formula  symmetry  theory  electronic DOS at the Fermi energy [per eV per atom]
NiHf₃S₆  R3̄  DFT-r2SCAN  0.29